Computed values

## Zn2InAl3O8 (space group R-3m), at 8 GPa
r²SCAN results
calculated smallest direct gap: 3.827 eV